DFT results

1. third intermediate in the aqueous cleavage of the Zr-N bond of Zr(OH)3-NHZr(OH)3 (a cluster model of the oxidised surface of a nitride of Zr) by H2O2 (keeping its O-O bond), 3 further explicit waters, etchant at 1 mol/L, a path on which the metal first binds the new group; at this point: with the bond whole and a new group other than water on the metal: ωB97M-V/SMD//B3LYP-D4 Zr-N Wiberg bond order (bond to the leaving group) 0.47